PBEsol+U+SOC gives intermetallic Gd2Rh3Al [R-3m] a D(E) averaged from about 0.2 eV below to about 0.2 eV above E_F of 0.439 states/eV per atom, a maximum local spin moment of 6.895 μB and a maximum absolute local orbital moment of 0.009 μB.
HSE06 gives ordered AlP0.4As0.6 [Imm2] a calculated minimum direct energy gap of 2.021 eV.
HSE06 predicts that Si2CP4 [Aea2] (+5.4% [010]/[100] shear strain) has a calculated minimum direct energy gap of 1.239 eV, a strain energy E_s of 1.440 meV per atom and a shearing stress of 0.420 GPa.
BEEF-vdW predicts that platinum aluminum gallium arsenide (Pt10AlGaAs2) [I4/mmm] (in the unit cell of Ni10AlGaAs2) has a D(E) averaged from about 0.4 eV below to about 0.4 eV above E_F of 0.132 states/eV per atom.
OFR2 predicts that CoRh [Pnma] (on the lattice of CoNi) has a D(E) averaged from about 0.2 eV below to about 0.2 eV above E_F of 1.236 states/eV per atom, a DOS spin polarization near E_F of 11.13 % and a maximum local spin moment of 1.360 μB.
HSE06 gives ZrPtS3Se [Pm] a calculated minimum direct energy gap of 1.646 eV.
PBEsol predicts that magnesium lead tin sulfide (MgPb2SnS4) [C2/m] (remark: doubtful: the gap is so narrow that the bands may be inverted) has a harmonic mean of the directional hole effective masses of 0.244 m₀.
HSE06 gives intermetallic Ti5Ta [P-62m] (uniaxially strained by +2.4% along [0001], zero transverse strain) a D(E) averaged from about 0.2 eV below to about 0.2 eV above E_F of 1.020 states/eV per atom, a strain energy E_s of 8.071 meV per atom and a stress along the uniaxial loading direction (positive for tension) of 6.086 GPa.
SevenNet-l3i5+D3(BJ) (machine-learned potential) gives HfSn4Se10 [P-3m1] (+1.5% biaxial strain in the (0001) plane) a strain energy E_s of 3.573 meV per atom and an average in-plane stress (tensile positive) of 1.425 GPa.
PET-OMAD-S (machine-learned potential) predicts that In2Ge2S7 [Fd-3m] (6 GPa) has a volume of 18.9 Å3/atom.
HSE06 predicts that intermetallic CuAg [P21/m] has a ΔH_f of 0.08 eV/atom.
LDA predicts that SbSO [I4/mmm] has a D(E) averaged from about 0.2 eV below to about 0.2 eV above E_F of 0.106 states/eV per atom.